Mn3As (Pm-3n, cubic) was studied in HISS, where its density of states within about 0.2 eV of the Fermi level equals 0.517 states/eV per atom, its spin polarisation near the Fermi level equals -71.01 % and its largest spin moment on one atom equals 3.450 μB.
Pt4Mo (R-3m, rhombohedral) was studied in r2SCAN, where its density of states within about 0.2 eV of the Fermi level equals 0.965 states/eV per atom, its shear modulus (Hill average) equals 72.94 GPa, its Young's modulus (Hill average) equals 200.8 GPa, its elastic constant C11 equals 396.3 GPa, its elastic constant C12 equals 253.9 GPa and its elastic constant C13 equals 176.2 GPa.
Pb2U (Cmmm, orthorhombic) was studied in HSE06, where its density of states within about 0.2 eV of the Fermi level equals 0.476 states/eV per atom, its spin polarisation near the Fermi level equals 10.84 % and its largest spin moment on one atom equals 2.730 μB.
PrRbSe2 (R-3m, rhombohedral) (at p = 1 GPa) was studied in r2SCAN (remark: doubtful), where its density of states within about 0.2 eV of the Fermi level equals 0.752 states/eV per atom.
Within rev-vdW-DF2, Ni3Pd3Co2 (Pm, monoclinic) is found to have a density of states within about 0.2 eV of the Fermi level of 1.133 states/eV per atom, a spin polarisation near the Fermi level of -74.40 % and a largest spin moment on one atom of 1.890 μB.
Within r²SCAN-L, NiGe2 (I4/mmm) is found to have a density of states within about 0.2 eV of the Fermi level of 0.601 states/eV per atom and a mean Fermi velocity of 5.310 10⁵ m/s.
Au5Cr3 (Cmmm, orthorhombic) ((001) biaxial strain, ε = -3%) was studied in PBEsol (remark: not the ground state), where its density of states within about 0.2 eV of the Fermi level equals 0.769 states/eV per atom, its spin polarisation near the Fermi level equals 38.22 %, its largest spin moment on one atom equals 3.521 μB, its energy relative to the unstrained cell equals 19.00 meV/atom and its mean in-plane stress, positive in tension equals -6.525 GPa.
Within r2SCAN, Au2PtSc3 (P4/mmm, tetragonal) is found to have a density of states within about 0.2 eV of the Fermi level of 0.599 states/eV per atom.
Within r²SCAN+rVV10, Ti2WSe6 (P-6m2, hexagonal) is found to have a density of states within about 0.2 eV of the Fermi level of 0.250 states/eV per atom.
Fe3CoMn2 (C2/m) (+1.6% biaxial strain in the (001) plane, other dimensions held) was studied in PBEsol (remark: doubtful), where its density of states within about 0.2 eV of the Fermi level equals 1.210 states/eV per atom, its spin polarisation near the Fermi level equals 3.56 %, its largest spin moment on one atom equals 1.760 μB, its energy relative to the unstrained cell equals 7.496 meV/atom and its mean in-plane stress, positive in tension equals 7.231 GPa.
Sn3Ag2Pd2 (Amm2, orthorhombic) was studied in HSE06, where its density of states within about 0.2 eV of the Fermi level equals 0.374 states/eV per atom.
Within PBEsol, VMo3WC5 (Amm2, orthorhombic) is found to have a density of states within about 0.2 eV of the Fermi level of 0.388 states/eV per atom.
Within SG4, WUN4 (P4/mmm, tetragonal) (+1.5% biaxial strain parallel to (001), zero out-of-plane strain) is found to have a density of states within about 0.2 eV of the Fermi level of 0.420 states/eV per atom, an energy relative to the unstrained cell of 10.85 meV/atom and a mean in-plane stress, positive in tension of 10.72 GPa.
Within PBEsol, AuInRb2H6 (I4/mmm, tetragonal) is found to have a density of states within about 0.2 eV of the Fermi level of 0.135 states/eV per atom.
Within r²SCAN+rVV10, Pb5SiC4 (R3m, rhombohedral) is found to have a density of states within about 0.2 eV of the Fermi level of 0.381 states/eV per atom.
AgZr2Hf (P4/mmm, tetragonal) (+2% biaxial strain parallel to (110), zero out-of-plane strain) was studied in LAK, where its density of states within about 0.2 eV of the Fermi level equals 0.808 states/eV per atom and its mean Fermi velocity equals 2.617 10⁵ m/s.
Within optB88-vdW, Ag2FeLa4 (C2/m, monoclinic) (at p = 6 GPa) is found to have a density of states within about 0.2 eV of the Fermi level of 0.977 states/eV per atom.
Within LDA, PuSi2 (P6/mmm, hexagonal) (remark: not the ground state) is found to have a density of states within about 0.2 eV of the Fermi level of 2.413 states/eV per atom, a mean Fermi velocity of 1.291 10⁵ m/s, a spin polarisation near the Fermi level of 69.70 % and a largest spin moment on one atom of 4.670 μB.
Within WC, Li3SbSe4 (I4/mmm, tetragonal) is found to have a density of states within about 0.2 eV of the Fermi level of 0.749 states/eV per atom.
Within TM, Pt6TaSb (P4/mmm, tetragonal) is found to have a density of states within about 0.2 eV of the Fermi level of 0.709 states/eV per atom.
IrMo3V4 (P4/mmm, tetragonal) was studied in r2SCAN, where its density of states within about 0.2 eV of the Fermi level equals 0.831 states/eV per atom.
Pb2CuO2Cl2 (I4/mmm) was studied in LDA, where its density of states within about 0.2 eV of the Fermi level equals 0.168 states/eV per atom.
PdGeSe4 (P2/m, monoclinic) ((100) biaxial strain, ε = +2%) was studied in r²SCAN+D3(BJ), where its density of states within about 0.2 eV of the Fermi level equals 0.173 states/eV per atom, its energy relative to the unstrained cell equals 8.246 meV/atom and its mean in-plane stress, positive in tension equals 2.868 GPa.
AsS (C2/m, monoclinic) was studied in LDA, where its density of states within about 0.2 eV of the Fermi level equals 0.103 states/eV per atom.